Calculations on the SiCl adlayer on the Si-terminated C54 TiSi2(111) surface (1.36 nm² cell) with RPBE//rev-vdW-DF2 (remark: not checked against measurements; the surface itself rearranges) yield an average formation energy per adsorbate at a coverage of 2.9 nm⁻², relative to gas-phase SiH4, HCl and H2 of -0.74 eV, an average formation energy per adsorbate at a coverage of 4.4 nm⁻², relative to gas-phase SiH4, HCl and H2 of -0.70 eV, an average formation energy per adsorbate at a coverage of 8.8 nm⁻², relative to gas-phase SiH4, HCl and H2 of -0.49 eV and an average formation energy per adsorbate at a coverage of 10.3 nm⁻², relative to gas-phase SiH4, HCl and H2 of -0.30 eV.
Calculations on substitutional lithium on an tungsten site in a-W2N (mean over sites) with DFT-r2SCAN (remark: not checked against measurements; a learned potential made the glass; sites were chosen for an easy hop of the host's atom) yield an energy barrier for hopping into an adjacent W vacancy of 0.34 eV.
Measurements on AlSb (F-43m) find a thermal conductivity of 0.56 W/(cm K), or 56 W/(m K) (zincblende, 300 K). With r²SCAN + Boltzmann transport (3- and 4-phonon and isotope scattering), we obtain for cubic AlSb (remark: only informally compared with measurements) a lattice thermal conductivity κ_L at 200 K of 104 W/(m K), a lattice thermal conductivity κ_L at room temperature of 62.8 W/(m K), a lattice thermal conductivity κ_L at 400 K of 43.1 W/(m K) and a lattice thermal conductivity κ_L at 600 K of 25.2 W/(m K).
Calculations on CrB-type YSi with DFT-HSE06 (remark: not checked against measurements) yield a ballistic-limit conductance per cross-sectional area, current crossing the (111) plane of 0.520 ×10¹⁵ S/m² and a mean ballistic G/A, averaged over all planes of 0.423 ×10¹⁵ S/m².
With transition-state theory on HSE06-D3(BJ)//r²SCAN+rVV10, we obtain for the reaction GeH2(g) + Cl* → GeH2Cl* (insertion in a surface bond) at a surface Ge atom on Ge(111) surface with Cl termination (1.25 nm² cell) (remark: not checked against measurements; other bonds change too; the saddle may be that of another motion) a log₁₀ of the rate of crossing the barrier from the gas, per free site, in s⁻¹, at p = 1 Torr and T = 500 °C of 4.3, a log10 k (s⁻¹) for barrier crossing from the adsorbed state, 300 °C of 9.5, a log10 k (s⁻¹) for barrier crossing from the adsorbed state, 400 °C of 9.9 and a log10 k (s⁻¹) for barrier crossing from the adsorbed state, 500 °C of 10.3.
Calculations on polar orthorhombic (Pca21) HfO2 with Ti on 18.8% of the cation sites (stress-free, one quasi-random Hf26Ti6O64 cell) with DFT-PBEsol (remark: not checked against measurements) yield an average ion-clamped dielectric constant ε_∞ of 5.59.
With RPBE//rev-vdW-DF2, we obtain for the bond scission of adsorbed C2H5 that gives CH3CH* and H* on rhodium (111) (remark: not checked against measurements) a Δ_rE for separately adsorbed species of -0.21 eV.
With rev-vdW-DF2, we obtain for the reaction CH3C* → CH2C* + H* on N/Ti-terminated TiN(100) (remark: this method missed its lab check; the saddle has no imaginary mode on a rigid slab) a forward activation barrier from the adsorbed reactant of 0.96 eV.
With transition-state theory on ωB97M-V//r²SCAN+rVV10, we obtain for the reaction O-H* + Ru(EtCp)2 → O-Ru(EtCp)* + EtCpH (Ru(EtCp)2 = bis(ethylcyclopentadienyl)ruthenium) on amorphous Al2O3 with 7.2 OH per 100 Å² of surface (1.11 nm² cell, gas at 10 Pa) (remark: r2SCAN+rVV10 missed its lab check on sticking probabilities; includes a surface proton's move; one patch of a glass that a learned potential made; the slab has a lower form) an Arrhenius activation energy of the surface reaction starting from the adsorbed state at 250 °C of 2.22 eV and a log10 k_fwd (k_fwd in s⁻¹, adsorbed reactant) at 250 °C of -10.0.
With RPBE, we obtain for atomic O adsorbed on bare WC(0001), ending in W (coverage 1.14 per nm²) (remark: the same calculation in r2SCAN+rVV10 missed its lab check) an adsorption energy (negative if bound) of -7.15 eV and an E_ads (vs. ½ O2) of -4.25 eV.
With harmonic transition-state theory on RPBE//rev-vdW-DF2, we obtain for the reaction SiClOC(CH3)(CHC(CH3)(O))* → acac* + SiCl* on Sc/Si-terminated ScSi(010) (axes c < a < b) (acac: acetylacetonate) (remark: the program warned about an electronic state; the path may rise further; only an estimate, as no saddle converged; further bonds break past the saddle) a log₁₀ of the forward rate constant k_f (s⁻¹) at 200 °C of 12.4, a log₁₀ of the forward rate constant k_f (s⁻¹) at 300 °C of 12.4 and a log₁₀ of the forward rate constant k_f (s⁻¹) at 400 °C of 12.4.
Calculations on polar orthorhombic (Pca21) HfO2 with Sc on 6.25% of the cation sites and F on 3.12% of the anion sites (stress-free, one quasi-random Hf30Sc2O62F2 cell, single domain, axis 1 the long one and 3 along the polarization as counted from fluorite) with DFT-HSE06 (remark: not checked against measurements) yield a stiffness coefficient C11 of 372 GPa, a stiffness coefficient C22 of 412 GPa, a stiffness coefficient C33 of 409 GPa, a stiffness coefficient C23 of 131 GPa, a stiffness coefficient C13 of 102 GPa and a stiffness coefficient C12 of 140 GPa.
With LAK on r²SCAN geometries, we obtain for an O atom (neighbours Zn at 1.93 Å (which has 3 O), Zn at 1.96 Å (4 O), Zn at 1.98 Å (4 O), In at 2.35 Å (6 O); 2.64 Å from the defect) at interstitial H (charge 0; as H on metal; nearest metals Zn at 1.8 Å, Zn at 1.8 Å, In at 3.0 Å, In at 3.1 Å and Zn at 3.2 Å) in amorphous In-Zn-O with In:Zn = 1:2 (remark: a learned potential made the glass; the structure isn't a minimum in HSE06; this form is never the stable one in HSE06) a ¹⁷O isotropic hyperfine coupling constant of -21.2 MHz, a ¹⁷O hyperfine tensor eigenvalue closest to zero of -6.6 MHz, a ¹⁷O hyperfine principal value (intermediate in magnitude) of -6.9 MHz and a ¹⁷O HFC tensor principal value of greatest magnitude of -50.1 MHz.
With CCSD(T)//ωB97X-D3(BJ), we obtain for the gas-phase dissociation GaH(OMe) → Ga(OMe) + H (remark: not checked against measurements) a D_0 of 1.02 eV.
With rev-vdW-DF2 with HSE06 band edges, we obtain for germanium-site zirconium in cristobalite-like GeSe2 (I-42d) (with the pure elements as reservoirs) (remark: not checked against measurements) a defect formation energy at mid-gap of -1.99 eV and a favoured charge state with the Fermi energy at the middle of the band gap of 0.00 e.
With binary-encounter-Bethe (BEB) theory on Hartree-Fock orbitals with an ωB97M-V threshold, we obtain for gaseous BCl(NMe2) (name: chloro(dimethylamido)boron) (remark: not checked against measurements) a σ_ion (total, electron impact, 8 eV) of 0.0354 Å², a σ_ion (total, electron impact, 10 eV) of 0.309 Å², a σ_ion (total, electron impact, 12 eV) of 0.696 Å², a σ_ion (total, electron impact, 15 eV) of 1.69 Å², a σ_ion (total, electron impact, 20 eV) of 4.29 Å² and a σ_ion (total, electron impact, 30 eV) of 8.26 Å².
With HSE06 on r²SCAN geometries, we obtain for an O atom (bonded to 1 In and 2 Ga; 3.19 Å from the defect) at an O vacancy (charge +2; the missing O was bonded to 2 In and 2 Zn; nearest metals In at 2.4 Å, Zn at 2.7 Å, In at 2.8 Å, Zn at 3.2 Å and In at 3.6 Å) in amorphous In-Ga-Zn-O (In:Ga:Zn = 2:1:2) (remark: such values missed their lab check; a learned potential made the glass; includes a lasting rearrangement of the glass) a ¹⁷O quadrupolar coupling constant C_Q of 4.40 MHz.
Calculations on Cl on C's site next to a vacancy of C in 4H-SiC (P63mc) (in its lowest form at each charge) with DFT-HSE06 (remark: not checked against measurements) yield a relaxation volume of the defect with charge +2, electron chemical potential at the VBM of 7.8 Å^3, a relaxation volume for q = +2, E_F at the CBM of 8.5 Å^3, a biaxial strain coefficient of the formation energy ((001) plane, tensile strain positive) in charge state +2, Fermi energy at the valence-band maximum of -254 meV/%, a strain derivative of the defect formation energy for uniaxial stress along [100] (tensile strain positive), charge state +2, E_F at the VBM, minimum over defect orientations of -219 meV/% and a max ∂E_form/∂ε for [100] uniaxial stress, tension positive, maximum taken over orientations, charge state q = +2, ε_F = VBM of 22 meV/%.
With DFT-HSE06, we obtain for a vacant gallium site in zinc-blende GaP (charge -1, spin 1, about C3v symmetry, nucleus: Ga with 4 P at 2.33 to 2.39 Å, 4.44 Å from the atom with the most spin, mean of 3 alike) (remark: rough, as it's sensitive to the k-mesh; the isotropic part lacks core polarization) a Fermi contact term for ⁶⁹Ga of 5.29 MHz and a Ga-69 dipolar hyperfine constant A_dip (A∥ = A_iso + 2A_dip) of 1.00 MHz.
With CCSD(T)//PBE0-D3(BJ), we obtain for the gas-phase reaction IrO2 → Ir + O2 (remark: the same calculation in ωB97M-V missed its lab check on main-group barriers; the saddle lies below the separated products; a large T1 diagnostic; the program warned about an electronic state) a single-step activation enthalpy at 298 K of 461.8 kJ mol⁻¹.
Calculations on an N atom (in C2H6N; bonded to 2 C, and to 2 Mo of the surface) of the adsorbed product of the step SiMe3(NMe2) → SiMe3* + NMe2* on p(2×1)-O/Mo(110) (0.5 ML, threefold hollow) (coverage 0.89 per nm²) with r²SCAN on r²SCAN+rVV10 geometries (remark: the product may have lower forms) yield a N Bader charge (ground state) of -1.19 e, a final-state Bader charge of N, including the core-hole charge of -1.18 e and a gain in QTAIM electron population of the adsorbate due to the core hole (exaggerates the charge transfer) of 0.58.
With r²SCAN+rVV10, we obtain for wurtzite-structure Al0.67Sc0.33N with 8.33% of its cation sites occupied by Y ((0001) film at -2% biaxial strain, one quasi-random Al28Sc16Y4N48 cell, single domain) (remark: not checked against measurements) a 33 component of the piezoelectric stress tensor e of 2.00 C/m2, a 31 component of the piezoelectric stress tensor e of -0.71 C/m2, a 15 component of the piezoelectric stress tensor e of -0.45 C/m2 and a clamped-film piezoelectric coefficient e31,f of -1.82 C/m2.
Calculations on an isolated Cu adatom on Cl-passivated Si(111) with one Cl per top-layer Si atom with DFT-PBEsol (remark: the same calculation in r2SCAN+rVV10 missed its lab check on barriers) yield a ΔE_hop, easy direction of 0.094 eV.
Calculations on a single gas-phase pair of neutral Ar and Zn atoms (lowest electronic state found, head-on collision, by centre-of-mass energy) with scalar-relativistic r²SCAN (remark: not checked against measurements) yield a closest-approach distance at 1 eV of 2.284 Å, a closest-approach distance at 3 eV of 1.899 Å, a closest-approach distance at 10 eV of 1.535 Å, a closest-approach distance at 30 eV of 1.248 Å, a closest-approach distance at 100 eV of 0.947 Å and a closest-approach distance at 300 eV of 0.711 Å.